According to rev-vdW-DF2, an ordered monolayer of the thiol C18H38S (R-SH → RS* + ½ H2, R = octadecyl) on pristine Cu(111) (2-molecule cell, 5.21 molecules/nm²) (remark: this kind of calculation missed its lab check; without the metal adatoms that real thiolates bind; such tilts were far too large) has a tail tilt ⟨θ⟩ from the surface normal of 32 degrees.